Relaxed structures from a DFT study of Si2H6 adsorbed on Rh(111) precovered with 2.5 Me-amd per nm²

They can include metastable forms and reference structures, such as a clean host or a free molecule. Learned potentials proposed many of the starting structures, and made any amorphous part.

A slab (C16H42N8Rh100Si2), relaxed in rev-vdW-DF2 with the first 50 atoms held:
168
Lattice="13.4753 0 0 -6.7377 11.67 0 0 0 27.5" pbc="T T F"
Rh 0 1.556 6
Rh 2.695 1.556 6
Rh 5.39 1.556 6
Rh 8.085 1.556 6
Rh 10.78 1.556 6
Rh -1.347 3.89 6
Rh 1.348 3.89 6
Rh 4.043 3.89 6
Rh 6.738 3.89 6
Rh 9.433 3.89 6
Rh -2.695 6.224 6
Rh 0 6.224 6
Rh 2.695 6.224 6
Rh 5.39 6.224 6
Rh 8.085 6.224 6
Rh -4.043 8.558 6
Rh -1.347 8.558 6
Rh 1.348 8.558 6
Rh 4.043 8.558 6
Rh 6.738 8.558 6
Rh -5.39 10.892 6
Rh -2.695 10.892 6
Rh 0 10.892 6
Rh 2.695 10.892 6
Rh 5.39 10.892 6
Rh 1.348 0.778 8.2
Rh 4.043 0.778 8.2
Rh 6.738 0.778 8.2
Rh 9.433 0.778 8.2
Rh 12.128 0.778 8.2
Rh 0 3.112 8.2
Rh 2.695 3.112 8.2
Rh 5.39 3.112 8.2
Rh 8.085 3.112 8.2
Rh 10.78 3.112 8.2
Rh -1.347 5.446 8.2
Rh 1.348 5.446 8.2
Rh 4.043 5.446 8.2
Rh 6.738 5.446 8.2
Rh 9.433 5.446 8.2
Rh -2.695 7.78 8.2
Rh 0 7.78 8.2
Rh 2.695 7.78 8.2
Rh 5.39 7.78 8.2
Rh 8.085 7.78 8.2
Rh -4.043 10.114 8.2
Rh -1.347 10.114 8.2
Rh 1.348 10.114 8.2
Rh 4.043 10.114 8.2
Rh 6.738 10.114 8.2
Rh 1.349 2.336 10.343
Rh 8.087 4.667 10.345
Rh -0.002 9.335 10.344
Rh 5.391 9.336 10.346
Rh 2.697 0.003 10.376
Rh -1.352 2.343 10.378
Rh 4.046 2.349 10.376
Rh 6.748 2.323 10.373
Rh 9.42 2.325 10.374
Rh -2.679 4.655 10.375
Rh 0.004 4.668 10.372
Rh 2.709 4.66 10.369
Rh 5.393 4.665 10.374
Rh -4.037 7.007 10.353
Rh -1.331 6.993 10.377
Rh 1.345 6.991 10.377
Rh 4.054 6.996 10.375
Rh 6.724 6.995 10.379
Rh -2.695 9.349 10.376
Rh 2.693 9.348 10.376
Rh -5.392 9.352 10.381
Rh -6.726 11.666 10.373
Rh -1.36 11.667 10.373
Rh 1.346 11.667 10.376
Rh 4.033 11.665 10.379
Rh 0.011 1.561 12.507
Rh 2.694 1.577 12.509
Rh 5.39 1.554 12.502
Rh 10.805 1.565 12.508
Rh 1.36 3.88 12.502
Rh 6.761 3.886 12.499
Rh 9.428 3.9 12.514
Rh -2.725 6.233 12.521
Rh 2.683 6.239 12.506
Rh 8.095 6.217 12.517
Rh -4.051 8.522 12.517
Rh -1.352 8.55 12.512
Rh 1.337 8.561 12.507
Rh 4.042 8.562 12.509
Rh 6.735 8.556 12.516
Rh -0.017 10.876 12.504
Rh 5.397 10.889 12.509
Rh 8.097 1.549 12.644
Rh -1.343 3.898 12.645
Rh 4.045 3.898 12.642
Rh -0.009 6.222 12.643
Rh -2.701 10.881 12.637
Rh 5.385 6.221 12.651
Rh -5.377 10.889 12.652
Rh 2.698 10.899 12.653
N 8.148 1.392 14.686
N -1.247 4.046 14.682
N 4.098 4.055 14.683
N -0.026 6.033 14.678
N 5.305 6.051 14.689
N -5.177 10.93 14.693
N -2.846 10.857 14.676
N 2.594 11.051 14.697
H 2.719 2.482 14.796
H 10.854 2.475 14.806
H 6.831 3.013 14.787
H 0.788 7.953 14.823
H 6.114 7.972 14.814
H 3.43 9.135 14.802
H -0.764 11.04 14.799
H 6.243 11.292 14.804
C 8.777 0.411 15.345
C -0.547 4.986 15.326
C 4.766 5.012 15.336
C -4.009 10.808 15.334
C 0.692 7.045 15.443
C -1.609 10.732 15.438
C 7.508 2.454 15.455
C 3.434 3.009 15.453
C 11.577 2.996 15.457
C 5.97 7.092 15.464
C 3.197 9.975 15.48
C 7.071 11.013 15.477
H 1.72 6.719 15.702
H -1.178 2.235 15.818
H 4.146 2.25 15.833
H 6.974 6.778 15.809
H -1.418 9.688 15.757
H 8.24 3.181 15.859
H 6.802 10.05 15.952
H 4.146 10.282 15.959
H 0.398 0.122 16.26
H 6.898 2.056 16.287
H 2.857 3.421 16.301
H 11.015 3.402 16.318
H 5.369 7.415 16.334
H 2.511 9.591 16.258
H -1.603 11.385 16.331
H 0.158 7.329 16.368
C -0.331 4.869 16.821
C 4.925 4.918 16.84
C -3.978 10.586 16.831
C 8.853 0.473 16.856
H 0.68 5.2 17.092
H -3.281 9.773 17.076
H 8.93 1.509 17.205
H -0.45 3.835 17.158
H 4.872 3.878 17.182
H 5.892 5.329 17.156
H -4.962 10.318 17.228
H 2.984 11.595 17.235
H 7.951 0.032 17.316
H -1.048 5.492 17.381
H 4.136 5.485 17.364
H -3.629 11.486 17.363
H 1.498 2.019 17.685
H 5.473 11.409 18.399
H 11.388 2.012 18.608
Si 1.058 1.822 19.098
Si 12.335 1.008 19.177
H 1.991 0.86 19.758
H 1.144 3.134 19.81
H 11.943 0.737 20.593

A slab (C16H42N8Rh100Si2), relaxed in rev-vdW-DF2 with the first 50 atoms held:
168
Lattice="13.4753 0 0 -6.7377 11.67 0 0 0 27.5" pbc="T T F"
Rh 0 1.556 6
Rh 2.695 1.556 6
Rh 5.39 1.556 6
Rh 8.085 1.556 6
Rh 10.78 1.556 6
Rh -1.347 3.89 6
Rh 1.348 3.89 6
Rh 4.043 3.89 6
Rh 6.738 3.89 6
Rh 9.433 3.89 6
Rh -2.695 6.224 6
Rh 0 6.224 6
Rh 2.695 6.224 6
Rh 5.39 6.224 6
Rh 8.085 6.224 6
Rh -4.043 8.558 6
Rh -1.347 8.558 6
Rh 1.348 8.558 6
Rh 4.043 8.558 6
Rh 6.738 8.558 6
Rh -5.39 10.892 6
Rh -2.695 10.892 6
Rh 0 10.892 6
Rh 2.695 10.892 6
Rh 5.39 10.892 6
Rh 1.348 0.778 8.2
Rh 4.043 0.778 8.2
Rh 6.738 0.778 8.2
Rh 9.433 0.778 8.2
Rh 12.128 0.778 8.2
Rh 0 3.112 8.2
Rh 2.695 3.112 8.2
Rh 5.39 3.112 8.2
Rh 8.085 3.112 8.2
Rh 10.78 3.112 8.2
Rh -1.347 5.446 8.2
Rh 1.348 5.446 8.2
Rh 4.043 5.446 8.2
Rh 6.738 5.446 8.2
Rh 9.433 5.446 8.2
Rh -2.695 7.78 8.2
Rh 0 7.78 8.2
Rh 2.695 7.78 8.2
Rh 5.39 7.78 8.2
Rh 8.085 7.78 8.2
Rh -4.043 10.114 8.2
Rh -1.347 10.114 8.2
Rh 1.348 10.114 8.2
Rh 4.043 10.114 8.2
Rh 6.738 10.114 8.2
Rh 1.349 2.336 10.343
Rh 8.087 4.666 10.345
Rh -0.002 9.335 10.345
Rh 5.391 9.336 10.346
Rh 2.697 0.003 10.376
Rh -1.352 2.343 10.378
Rh 4.046 2.349 10.376
Rh 6.748 2.322 10.373
Rh 9.42 2.325 10.374
Rh -2.679 4.655 10.375
Rh 0.003 4.668 10.371
Rh 2.709 4.66 10.369
Rh 5.392 4.665 10.374
Rh -4.037 7.006 10.353
Rh -1.331 6.992 10.377
Rh 1.345 6.991 10.377
Rh 4.054 6.996 10.375
Rh 6.724 6.994 10.379
Rh -2.695 9.349 10.376
Rh 2.693 9.348 10.376
Rh -5.392 9.352 10.381
Rh -6.726 11.666 10.373
Rh -1.36 11.667 10.373
Rh 1.346 11.667 10.376
Rh 4.033 11.665 10.379
Rh 0.011 1.56 12.507
Rh 2.694 1.577 12.509
Rh 5.39 1.553 12.502
Rh 10.805 1.564 12.507
Rh 1.36 3.879 12.501
Rh 6.761 3.886 12.499
Rh 9.428 3.9 12.514
Rh -2.725 6.233 12.522
Rh 2.683 6.238 12.506
Rh 8.095 6.217 12.517
Rh -4.051 8.522 12.516
Rh -1.352 8.549 12.512
Rh 1.337 8.561 12.507
Rh 4.042 8.562 12.509
Rh 6.735 8.556 12.516
Rh -0.017 10.876 12.504
Rh 5.397 10.889 12.509
Rh 8.097 1.549 12.644
Rh -1.343 3.897 12.644
Rh 4.045 3.897 12.642
Rh -0.009 6.221 12.643
Rh -2.701 10.881 12.637
Rh 5.385 6.22 12.652
Rh -5.377 10.889 12.652
Rh 2.698 10.899 12.654
N 8.15 1.394 14.686
N -1.243 4.04 14.681
N 4.098 4.051 14.683
N -0.018 6.024 14.678
N 5.309 6.044 14.689
N -5.179 10.922 14.692
N -2.848 10.852 14.677
N 2.597 11.054 14.699
H 2.718 2.479 14.796
H 10.849 2.478 14.809
H 6.839 3.02 14.785
H 0.793 7.944 14.83
H 6.127 7.961 14.816
H 3.445 9.143 14.803
H -0.769 11.053 14.807
H 6.245 11.3 14.809
C 8.778 0.414 15.345
C -0.534 4.973 15.324
C 4.771 5.005 15.336
C -4.012 10.789 15.332
C 0.706 7.032 15.444
C -1.611 10.722 15.438
C 7.511 2.457 15.455
C 3.434 3.005 15.453
C 11.585 2.987 15.455
C 5.982 7.081 15.464
C 3.202 9.979 15.481
C 7.069 10.997 15.477
H 1.737 6.706 15.69
H -1.41 9.673 15.734
H -1.171 2.218 15.798
H 4.146 2.243 15.83
H 6.987 6.761 15.805
H 8.244 3.179 15.864
H 6.791 10.026 15.928
H 4.144 10.291 15.969
H 0.402 0.086 16.277
H 6.896 2.06 16.284
H 2.859 3.415 16.302
H 11.039 3.389 16.328
H 5.386 7.403 16.338
H 2.512 9.587 16.252
H -1.615 11.355 16.345
H 0.18 7.307 16.376
C -0.299 4.839 16.814
C 4.937 4.908 16.839
C -3.984 10.534 16.824
C 8.85 0.477 16.857
H -0.397 3.798 17.137
H 0.71 5.181 17.079
H 5.913 5.303 17.148
H -3.282 9.719 17.051
H 8.944 1.513 17.203
H 4.87 3.869 17.181
H -4.966 10.249 17.21
H 2.968 11.584 17.242
H 7.937 0.055 17.313
H -1.019 5.442 17.393
H 4.162 5.488 17.368
H -3.642 11.423 17.379
H 1.523 1.971 17.683
H 5.48 11.382 18.41
H 11.408 1.993 18.588
Si 1.075 1.79 19.095
Si 12.347 0.991 19.173
H 1.999 0.829 19.769
H 1.167 3.108 19.794
H 11.947 0.739 20.59

A slab (C16H42N8Rh100Si2), relaxed in rev-vdW-DF2 with the first 50 atoms held:
168
Lattice="13.4753 0 0 -6.7377 11.67 0 0 0 27.5" pbc="T T F"
Rh 0 1.556 6
Rh 2.695 1.556 6
Rh 5.39 1.556 6
Rh 8.085 1.556 6
Rh 10.78 1.556 6
Rh -1.347 3.89 6
Rh 1.348 3.89 6
Rh 4.043 3.89 6
Rh 6.738 3.89 6
Rh 9.433 3.89 6
Rh -2.695 6.224 6
Rh 0 6.224 6
Rh 2.695 6.224 6
Rh 5.39 6.224 6
Rh 8.085 6.224 6
Rh -4.043 8.558 6
Rh -1.347 8.558 6
Rh 1.348 8.558 6
Rh 4.043 8.558 6
Rh 6.738 8.558 6
Rh -5.39 10.892 6
Rh -2.695 10.892 6
Rh 0 10.892 6
Rh 2.695 10.892 6
Rh 5.39 10.892 6
Rh 1.348 0.778 8.2
Rh 4.043 0.778 8.2
Rh 6.738 0.778 8.2
Rh 9.433 0.778 8.2
Rh 12.128 0.778 8.2
Rh 0 3.112 8.2
Rh 2.695 3.112 8.2
Rh 5.39 3.112 8.2
Rh 8.085 3.112 8.2
Rh 10.78 3.112 8.2
Rh -1.347 5.446 8.2
Rh 1.348 5.446 8.2
Rh 4.043 5.446 8.2
Rh 6.738 5.446 8.2
Rh 9.433 5.446 8.2
Rh -2.695 7.78 8.2
Rh 0 7.78 8.2
Rh 2.695 7.78 8.2
Rh 5.39 7.78 8.2
Rh 8.085 7.78 8.2
Rh -4.043 10.114 8.2
Rh -1.347 10.114 8.2
Rh 1.348 10.114 8.2
Rh 4.043 10.114 8.2
Rh 6.738 10.114 8.2
Rh 1.349 2.336 10.342
Rh 8.087 4.667 10.345
Rh -0.002 9.336 10.345
Rh 5.391 9.336 10.346
Rh 2.697 0.004 10.371
Rh -1.351 2.344 10.379
Rh 4.047 2.35 10.375
Rh 6.748 2.323 10.373
Rh 9.421 2.326 10.373
Rh -2.678 4.655 10.375
Rh 0.004 4.668 10.372
Rh 2.709 4.66 10.37
Rh 5.392 4.665 10.375
Rh -4.037 7.007 10.355
Rh -1.331 6.993 10.376
Rh 1.344 6.991 10.377
Rh 4.054 6.996 10.376
Rh 6.724 6.994 10.379
Rh -2.696 9.349 10.376
Rh 2.693 9.347 10.375
Rh -5.391 9.352 10.381
Rh -6.724 11.666 10.376
Rh -1.361 11.666 10.375
Rh 1.347 11.668 10.377
Rh 4.032 11.665 10.378
Rh 0.01 1.561 12.51
Rh 2.693 1.577 12.505
Rh 5.391 1.556 12.504
Rh 10.805 1.565 12.507
Rh 1.36 3.879 12.502
Rh 6.76 3.886 12.5
Rh 9.428 3.901 12.512
Rh -2.725 6.233 12.521
Rh 2.683 6.239 12.507
Rh 8.095 6.217 12.517
Rh -4.051 8.523 12.518
Rh -1.353 8.549 12.511
Rh 1.338 8.561 12.507
Rh 4.041 8.562 12.509
Rh 6.735 8.555 12.515
Rh -0.018 10.877 12.506
Rh 5.398 10.89 12.509
Rh 8.097 1.55 12.644
Rh -1.344 3.898 12.646
Rh 4.044 3.898 12.646
Rh -0.009 6.223 12.642
Rh -2.7 10.884 12.632
Rh 5.384 6.221 12.653
Rh -5.379 10.89 12.65
Rh 2.696 10.9 12.653
N 8.178 1.417 14.687
N -1.25 4.054 14.682
N 4.101 4.053 14.689
N -0.024 6.037 14.676
N 5.304 6.052 14.691
N -5.177 10.938 14.688
N -2.845 10.882 14.672
N 2.599 11.061 14.696
H 2.75 2.459 14.801
H 10.832 2.504 14.813
H 6.826 3.006 14.806
H 0.764 7.968 14.822
H 6.105 7.978 14.82
H 3.364 9.12 14.834
H -0.785 10.513 14.76
H 6.222 10.762 14.808
C 8.836 0.453 15.339
C -0.543 4.99 15.325
C 4.774 5.009 15.339
C -4.004 10.974 15.331
C 7.57 2.503 15.448
C 0.679 7.059 15.442
C -1.604 10.817 15.435
C 3.456 2.995 15.459
C 11.562 3.016 15.462
C 5.971 7.093 15.465
C 3.206 9.995 15.486
C 7.073 10.978 15.476
H 1.71 6.748 15.705
H -1.205 2.246 15.826
H 4.184 2.248 15.834
H 8.308 3.271 15.752
H 6.981 6.782 15.798
H 5.416 0.129 15.863
H 0.153 0.308 15.916
H 4.192 10.281 15.898
H -1.656 10.065 16.244
H 7.038 2.136 16.345
H 2.875 3.392 16.312
H 11.009 3.434 16.323
H 5.378 7.407 16.343
H 2.553 9.677 16.32
H 7.07 10.223 16.283
H 0.136 7.336 16.363
C 9.045 0.565 16.835
C -0.315 4.861 16.817
C 4.953 4.91 16.841
C -3.997 11.119 16.838
H 10.028 0.167 17.118
H -0.372 3.816 17.138
H 0.674 5.246 17.092
H 5.931 5.303 17.141
H 1.907 0.075 17.177
H 8.991 1.605 17.173
H 4.887 3.871 17.183
H -3.067 11.58 17.188
H -4.095 10.137 17.332
H -1.067 5.432 17.389
H 4.182 5.491 17.377
H 1.549 11.656 17.389
H 0.573 9.377 17.965
H 5.64 0.948 18.319
H -1.724 8.938 18.616
Si -0.438 9.562 19.049
Si 6.006 0.169 19.54
H 7.269 0.738 20.098
H 0.045 8.852 20.272
H 4.92 0.336 20.553

A slab (C16H42N8Rh100Si2), relaxed in rev-vdW-DF2 with the first 50 atoms held:
168
Lattice="13.4753 0 0 -6.7377 11.67 0 0 0 27.5" pbc="T T F"
Rh 0 1.556 6
Rh 2.695 1.556 6
Rh 5.39 1.556 6
Rh 8.085 1.556 6
Rh 10.78 1.556 6
Rh -1.347 3.89 6
Rh 1.348 3.89 6
Rh 4.043 3.89 6
Rh 6.738 3.89 6
Rh 9.433 3.89 6
Rh -2.695 6.224 6
Rh 0 6.224 6
Rh 2.695 6.224 6
Rh 5.39 6.224 6
Rh 8.085 6.224 6
Rh -4.043 8.558 6
Rh -1.347 8.558 6
Rh 1.348 8.558 6
Rh 4.043 8.558 6
Rh 6.738 8.558 6
Rh -5.39 10.892 6
Rh -2.695 10.892 6
Rh 0 10.892 6
Rh 2.695 10.892 6
Rh 5.39 10.892 6
Rh 1.348 0.778 8.2
Rh 4.043 0.778 8.2
Rh 6.738 0.778 8.2
Rh 9.433 0.778 8.2
Rh 12.128 0.778 8.2
Rh 0 3.112 8.2
Rh 2.695 3.112 8.2
Rh 5.39 3.112 8.2
Rh 8.085 3.112 8.2
Rh 10.78 3.112 8.2
Rh -1.347 5.446 8.2
Rh 1.348 5.446 8.2
Rh 4.043 5.446 8.2
Rh 6.738 5.446 8.2
Rh 9.433 5.446 8.2
Rh -2.695 7.78 8.2
Rh 0 7.78 8.2
Rh 2.695 7.78 8.2
Rh 5.39 7.78 8.2
Rh 8.085 7.78 8.2
Rh -4.043 10.114 8.2
Rh -1.347 10.114 8.2
Rh 1.348 10.114 8.2
Rh 4.043 10.114 8.2
Rh 6.738 10.114 8.2
Rh 1.349 2.336 10.342
Rh 8.087 4.667 10.345
Rh -0.001 9.335 10.345
Rh 5.391 9.336 10.346
Rh 2.697 0.004 10.371
Rh -1.351 2.344 10.379
Rh 4.047 2.349 10.376
Rh 6.748 2.322 10.373
Rh 9.421 2.326 10.373
Rh -2.678 4.655 10.375
Rh 0.004 4.668 10.372
Rh 2.709 4.66 10.37
Rh 5.392 4.665 10.375
Rh -4.037 7.007 10.355
Rh -1.331 6.992 10.376
Rh 1.345 6.991 10.377
Rh 4.054 6.995 10.375
Rh 6.724 6.994 10.379
Rh -2.696 9.349 10.376
Rh 2.693 9.347 10.374
Rh -5.391 9.352 10.381
Rh -6.724 11.666 10.376
Rh -1.361 11.666 10.376
Rh 1.347 11.668 10.376
Rh 4.032 11.665 10.378
Rh 0.011 1.561 12.51
Rh 2.694 1.576 12.505
Rh 5.391 1.555 12.505
Rh 10.806 1.564 12.507
Rh 1.36 3.879 12.502
Rh 6.76 3.886 12.499
Rh 9.428 3.901 12.512
Rh -2.724 6.233 12.521
Rh 2.683 6.238 12.507
Rh 8.095 6.217 12.517
Rh -4.05 8.522 12.518
Rh -1.353 8.548 12.511
Rh 1.338 8.561 12.507
Rh 4.042 8.562 12.508
Rh 6.736 8.555 12.515
Rh -0.017 10.877 12.506
Rh 5.398 10.89 12.509
Rh 8.097 1.549 12.645
Rh -1.343 3.898 12.646
Rh 4.045 3.898 12.646
Rh -0.009 6.223 12.642
Rh -2.699 10.883 12.632
Rh 5.384 6.221 12.653
Rh -5.379 10.89 12.651
Rh 2.697 10.899 12.651
N 8.184 1.415 14.69
N 4.109 4.048 14.689
N -1.247 4.055 14.682
N -0.014 6.033 14.677
N 5.306 6.049 14.691
N -5.175 10.94 14.688
N -2.844 10.871 14.672
N 2.601 11.057 14.693
H 2.755 2.457 14.806
H 10.814 2.524 14.823
H 6.87 3.037 14.791
H 0.776 7.962 14.829
H 6.093 7.981 14.825
H 3.416 9.135 14.826
H -0.787 10.483 14.756
H 6.222 10.783 14.808
C 8.837 0.447 15.34
C -0.527 4.981 15.323
C 4.786 5.001 15.338
C -4.002 10.965 15.331
C 7.58 2.506 15.449
C 0.703 7.046 15.441
C -1.604 10.784 15.435
C 3.476 2.981 15.458
C 11.565 3.017 15.463
C 5.974 7.09 15.466
C 3.221 9.999 15.483
C 7.076 10.985 15.477
H 1.74 6.733 15.68
H -1.206 2.232 15.802
H 4.209 2.227 15.807
H 8.327 3.249 15.79
H 6.99 6.785 15.784
H 5.424 0.086 15.878
H 0.166 0.312 15.928
H 4.19 10.307 15.92
H -1.663 10.02 16.232
H 7.008 2.139 16.321
H 2.914 3.368 16.328
H 11.037 3.432 16.34
H 2.561 9.654 16.301
H 7.065 10.222 16.277
H 0.178 7.313 16.375
H 5.388 7.392 16.352
C 9.055 0.542 16.835
C -0.274 4.834 16.809
C 4.983 4.891 16.837
C -3.995 11.1 16.839
H 10.098 0.296 17.08
H -0.319 3.783 17.115
H 0.719 5.219 17.072
H 5.963 5.287 17.128
H 1.92 0.071 17.18
H 8.844 1.543 17.222
H 4.927 3.849 17.171
H -3.057 11.54 17.194
H -4.115 10.117 17.326
H -1.017 5.391 17.404
H 4.216 5.463 17.388
H 1.684 11.49 17.378
H 0.463 9.42 18.002
H 5.635 1.065 18.238
H -1.815 9.102 18.774
Si -0.492 9.706 19.114
Si 6.04 0.345 19.483
H 7.341 0.909 19.951
H 0.021 9.055 20.357
H 5.008 0.599 20.533
